Simulation summary

SrCaGa4O8 [Imm2]
functional: HSE
calculated VBM–CBM gap: 4.75 eV